N2 (one molecule) on free-standing h-BN monolayer with a mono-H-terminated 13-atom pore (the three rings about one B, 9 rim atoms) by RPBE-D3(0) on r²SCAN+rVV10 geometries (remark: r2SCAN+rVV10 missed its lab check on the few such cases measured) => E(physisorbed system) − E(clean surface) − E(free adsorbate) -0.162 eV
AlSb(110) surface without adsorbates, reaction GaCl(g) → GaCl* (adsorption of a growth species), slab model with a 1.61 nm² lateral cell by r²SCAN+rVV10 (remark: not checked against measurements) => adsorbate binding energy Eb (negative if bound) -1.71 eV
GaSb(110) surface without adsorbates, reaction InCl(g) → InCl* (adsorption of a growth species), slab model with a 1.58 nm² lateral cell by rev-vdW-DF2//r²SCAN+rVV10 (remark: not checked against measurements) => adsorbate binding energy Eb (negative if bound) -1.29 eV
one N2 molecule on suspended single-layer 1H-MoS2 containing an S divacancy made of one vacancy per face, as close together as possible by r²SCAN+rVV10 (remark: r2SCAN+rVV10 missed its lab check on the few such cases measured; the molecule can also react with the sheet) => E(physisorbed system) − E(clean surface) − E(free adsorbate) -0.145 eV
atomic sulfur on the stepped (211) surface of rhodium, 1.4 S atoms per nm², energetically preferred site by r²SCAN+rVV10 on rescaled rev-vdW-DF2 geometries (remark: the same calculation in rev-vdW-DF2 missed its lab check on pure metals; the slab may have a lower magnetic state) => energy of adsorption per S atom from H2S gas with release of H2 gas (negative for an exothermic process) -2.78 eV
N adatom on the mixed Ni/Si-terminated NiSi(010) surface, lattice parameters ordered b < a < c, 1.7 atoms nm⁻² N, most stable position by rev-vdW-DF2 (remark: this method missed its lab check on pure metals) => binding energy of N to the surface with respect to gaseous NH3 minus 3/2 H2 (negative when exothermic) -0.22 eV
InSb(110) surface without adsorbates, reaction GaCl(g) → GaCl* (adsorption of a growth species), slab model with a 1.80 nm² lateral cell by r²SCAN+rVV10 (remark: not checked against measurements) => adsorbate binding energy Eb (negative if bound) -1.27 eV